DFT results

r²SCAN predicts that a (010) slab of InAl$_2$BO$_6$ (space group #62) has a γ$_{surf}$ of 1.34 J m-2. r²SCAN predicts that a (110) slab of RbLiCuAlSnS$_5$ (space group #17) (remark: perhaps lowered by a distortion) has a γ$_{surf}$ of 0.55 J m-2. r²SCAN gives a (211) slab of Y$_3$As$_5$O$_{12}$ (space group #217) a γ$_{surf}$ of 0.75 J m-2. r²SCAN gives a (121) slab of Y$_3$Ni$_2$RhSb$_3$ (space group #62) (non-spin-polarized) a γ$_{surf}$ of 1.16 J m-2. r²SCAN gives a (014) slab of orthorhombic calcium metastannate a γ$_{surf}$ of 1.51 J m-2. r2SCAN+rVV10 predicts that a (100) slab of ordered In$_{0.2}$Ga$_{0.8}$As (space group #4) has a γ$_{surf}$ of 0.74 J m-2. r2SCAN+rVV10 gives a (221) slab of Li$_2$PtSn (space group #216) a γ$_{surf}$ of 1.05 J m-2. r2SCAN+rVV10 gives the (001) surface of Sr2CaGa2S5F2 (space group I-4m2) a γ$_{surf}$ of 0.22 J m-2. r2SCAN+rVV10 predicts that a (001) slab of NaSiSe$_2$ (space group #10) has a γ$_{surf}$ of 0.35 J m-2. r2SCAN+D4 predicts that a (132) slab of Sc$_2$TaS$_6$ (space group #162) (remark: perhaps lowered by a distortion) has a γ$_{surf}$ of 0.31 J m-2. r²SCAN gives a (101) slab of CoPtN (space group #123) a γ$_{surf}$ of 0.57 J m-2. r²SCAN predicts that the (111) surface of ScCu24Al7 (space group Fm-3m) has a γ$_{surf}$ of 1.74 J m-2.